Calculated properties

Ge4Se3S [P-1], F on S's site, in the growth that favours it most
functional: r2SCAN+rVV10 with HSE06 band edges
formation energy for EF in the middle of the band gap: 1.32 eV

Mg3(BO3)2 [Pnnm], Be on B's site, in the growth that favours it most
functional: r2SCAN with HSE06 band edges
formation energy for EF in the middle of the band gap: 0.29 eV

Be2Si2AsP3 [C2, monoclinic], Al substituting for Be, under the most favorable growth conditions for the defect
functional: r2SCAN with HSE06 band edges
formation energy for EF in the middle of the band gap: 0.33 eV

monoclinic ScSr2SbO6, Li substituting for Sr, under the most favorable growth conditions for the defect
functional: r2SCAN with HSE06 band edges
formation energy for EF in the middle of the band gap: 0.34 eV